Simulation summary

At the N12 level, CuAgCdSiS2Te2 (C2) shows a volume per atom of 24 Å3/atom. According to optB88-vdW, Ti2WC2 (Cm) has a volume per atom of 12 Å3/atom. At the PBEsol level, MgY2F8 (C2/m) shows a volume per atom of 13 Å3/atom. At the PET-OMat-S (machine-learned potential) level, MgZnSe2 (P-4m2) (2 GPa) shows a volume per atom of 24 Å3/atom. According to PBEsol, BaWP3 (C2/m) has a volume per atom of 25 Å3/atom. According to r²SCAN, SnGe6C (P3m1) (+2.25% uniaxial strain along [0001]) has a volume per atom of 22 Å3/atom. At the PBEsol level, MgZn3Se2Te2 (P3m1) shows a volume per atom of 26 Å3/atom. According to LDA, SrMgIn2 (Fm-3m) has a volume per atom of 26 Å3/atom. According to r²SCAN, Si7C (Pmm2) (under uniaxial strain of +2.4% in the [010] direction) has a volume per atom of 17 Å3/atom. According to PET-OMAD-S (machine-learned potential), Al3BP2As2 (Pmm2) has a volume per atom of 19 Å3/atom. According to rMS-RPBEl, Ca3PIBr2 (P4/mmm) has a volume per atom of 32 Å3/atom. According to r²SCAN, GaAl3P2As2 (Pmm2) has a volume per atom of 22 Å3/atom. At the r2SCAN+D3(BJ) level, TiSn2S6 (C2/m) shows a volume per atom of 22 Å3/atom. At the PBEsol level, AgIn2SbS2 (I-4m2) shows a volume per atom of 27 Å3/atom. According to WC, Pt3Cd2Cu (P-3m1) has a volume per atom of 16 Å3/atom. At the PBEsol level, Mg2SiSn (I4/mmm) shows a volume per atom of 20 Å3/atom. According to SevenNet-0 (machine-learned potential), PbSnS2 (R3m) has a volume per atom of 27 Å3/atom. According to PBEsol, TaNb2Mn3 (P4/mmm) has a volume per atom of 14 Å3/atom. At the MS0 level, ScTi2PtN (I4/mcm) shows a volume per atom of 14 Å3/atom. According to MACE-MPA-0 (machine-learned potential), BaLaTi2O6 (P4/mmm) has a volume per atom of 13 Å3/atom. According to r²SCAN, Ag3PtCu2Al2 (Fmmm) has a volume per atom of 15 Å3/atom. According to PET-OMAD-S (machine-learned potential), Hg4S3Se (R3m) has a volume per atom of 26 Å3/atom. According to MEAM (force field), Fe3Ni (P6_3/mmc) (remark: not the ground state) has a volume per atom of 12 Å3/atom. At the r²SCAN level, LaAuSe2 (C2/m) shows a volume per atom of 31 Å3/atom. At the PBEsol level, Ga2Te5 (digallium pentatelluride) (I4/m) (under biaxial strain of +1.2% in the (001) plane) shows a volume per atom of 31 Å3/atom. According to HSE06, Y3ZnIn2 (P4/mmm) has a volume per atom of 25 Å3/atom. According to rev-vdW-DF2, Zr3S2Se2Te2 (C2/m) has a volume per atom of 27 Å3/atom. According to r2SCAN+D3(BJ), ZnCdAl2Ga2O8 (C2/m) has a volume per atom of 10 Å3/atom. According to r²SCAN, K2ZnSnBi2 (P3m1) has a volume per atom of 38 Å3/atom. According to HSE06, YCuSn (P4/nmm) has a volume per atom of 22 Å3/atom. According to HSE12s+SOC, Li2ZrP2 (P-3m1) has a volume per atom of 17 Å3/atom. At the r²SCAN level, Ta2NbV3Mn6 (Cmmm) shows a volume per atom of 13 Å3/atom.